Calculated properties

## low-density amorphous structure of InGaZnO4 at 4.75 grams per cubic centimetre, Ga atom (bonded to 4 O at 1.81 to 1.92 Å), no defects, quench #4
LAK on r²SCAN geometries results
remark: such values missed their lab check; a learned potential made the glass
quadrupole interaction constant C_Q of the ⁷¹Ga nucleus: 32.0 MHz